Calculated properties

ordered Cd0.5Zn0.5Te0.25Se0.75 (space group No. 5), (101) surface, ZnSe-terminated, with Cd2TeSe beneath, from the bulk band edges | r2SCAN+rVV10 | electron affinity: 4.52 eV
Ba2Mn2As2O (space group No. 12), (001) surface, Ba-terminated, with As beneath, from the bulk band edges | DFT-HSE06 | ionization potential: 3.39 eV
gallium mononitride, interstitial As diffusion, charge state -1 | DFT-r2SCAN (remark: In r2SCAN a form with the displaced host atom further from the guest, or the host further rearranged, lies up to 0.3 eV below the lowest compact form; this method missed its lab check) | migration barrier (within the (0 0 1) plane): 1.74 eV
MgSiAsP (space group No. 9), Vac_As | DFT-HSE06 | transition level above valence band (0/-1): 1.16 eV | transition level below conduction band (0/-1): 0.70 eV
GaAlTe3 (space group No. 9), Te_Ga | DFT-HSE06 (remark: further charges may be stable) | transition level above valence band (-1/-2): 1.35 eV | transition level below conduction band (-1/-2): 0.05 eV | transition level above valence band (-2/-3): 1.39 eV | transition level below conduction band (-2/-3): 0.01 eV
CdSiN2 (space group No. 33), (110) surface, CdN-terminated, with Cd beneath | DFT-r2SCAN | filled surface states above valence top: 0.40 eV | empty surface states below conduction bottom: 0.37 eV | tensile surface stress averaged over directions: 1.0 N/m
AgBSe2 (space group No. 4) | r2SCAN+rVV10 | energy above hull: 104 meV/atom | cohesive energy: 3.79 eV/atom | density: 5.37 g/cm³
Pb3P2S8 (space group No. 198), (110) surface, S-terminated, with a half layer of Pb2S4, S, P, S, Pb, Pb and S beneath | r2SCAN+rVV10 | surface energy: 0.37 J/m²
ZrCuSiAs-type LaZnAsO, Al_Zn, Δμ at the growth limit of lowest defect ΔH_f | r2SCAN with HSE06 band edges | formation energy with Fermi level in mid gap: 1.16 eV
ordered Mg0.25Cd0.75O (space group No. 47), Gd_Cd, Wyckoff position 2t at (0.5, 0.5, 0.24) | r2SCAN with HSE06 band edges (remark: further charges may be stable; Its formation energy is below zero at every Fermi level, so either the crystal takes up this defect in bulk, or a competing phase that would limit it isn't listed, or that is only the error of Gd's chemical potential; 4f levels left out) | transition level below conduction band (+1/0): 0.00 eV
GaAs, Al migration by the interstitial mechanism, zinc-blende, charge +3 | RPA+ on HSE06's orbitals | migration barrier (in all three dimensions): 0.95 eV
Bi2O2Te0.5Se0.5 (space group No. 139), random substitutional alloy | DFT-r2SCAN (remark: The cell didn't keep the structure that is given, since the atoms of one kind of site moved 0.09 Å together, so its values are those of a distorted form) | energy of formation: -0.99 eV per atom
emplectite BiCuS2, F_S, 4c site (0.38, 0.25, 0.68) | DFT-HSE06 (remark: further charges may be stable) | transition level above valence band (+1/0): 1.28 eV | transition level below conduction band (+1/0): 0.01 eV
Ba2CuWO6 (space group No. 139), (112) surface, terminated by a half layer of O, with O beneath, from the bulk band edges | DFT-HSE06 | ionization potential: 7.06 eV
ordered Hf0.5Zr0.5O2 (space group No. 7), Y_Zr-W_Hf complex, ordered mixed crystal | DFT-HSE06 | net spin moment (charge +1): 0 μB | net spin moment (charge 0): 1 μB | net spin moment (charge -1): 2 μB | net spin moment (charge -2): 3 μB | net spin moment (charge -3): 2 μB
Sr3Ti2O5F4 (space group No. 139), (001) surface, terminated by a half layer of F, with Sr beneath, from the bulk band edges | DFT-r2SCAN | electron affinity: 5.16 eV